* Cl8K2NpPb (P2/m): HSE06 calculated E_g^dir 2.10 eV